{"compound": "Bi2 In1 Sn2 Tl1", "space_group": "P1", "method": "PET-OMat-S (machine-learned potential)", "transverse speed of sound in a polycrystal [km/s]": 0.967, "elastic Debye temperature [K]": 104.5}
{"compound": "YZrNO2", "space_group": "I212121", "system": "at 12 GPa", "method": "HSE06 hybrid DFT", "calculated band gap [eV]": 3.54}